HSE06 gives a (11-20)-oriented surface of ferroelectric LiTaO3 (R3c, rhombohedral) (film 10.4 angstroms in thickness) a calculated bandgap of 5.03 eV. Experiment gives bulk LiTaO3 (R3c) a band gap of 4.7 eV.

MACE-MPA-0 (machine-learned potential) predicts that Sb substituting for Ta (site 1 of 2) in TaSiC2 (P3m1) (1 in 8) has a substitution energy E_sub of 2.78 eV.